First-principles data

According to r2SCAN meta-GGA, Ti3Nb2Zn (Cmmm) (on the lattice of Ti3Mo2Zn) has a mean NN distance of 2.682 Å and a mean distance between the niobium site and the 14 closest atoms of 2.911 Å.
At the r2SCAN meta-GGA level, Ba2H3Br (P-3m1, No. 164) (shear strain of +4.5% between the [11-20] and [1-100] directions) shows a mean NN distance of 2.747 Å, a min. Ba–1NN distance of 2.577 Å and a maximum distance from Ba to its first-shell neighbors of 3.052 Å.
At the HSE06+D3 level, alpha-MgCl2 (R-3m) (+1.8% shear strain between [1-100] and [11-20]) shows a mean NN distance of 2.486 Å, a min. Mg–1NN distance of 2.486 Å and a maximum distance from Mg to its first-shell neighbors of 2.510 Å.
According to r2SCAN meta-GGA, Zn3Si (P6_3/mmc, No. 194) (same cell size and shape as Cu3Si) has a mean NN distance of 2.519 Å and a mean distance between the zinc site and the 12 closest atoms of 2.545 Å.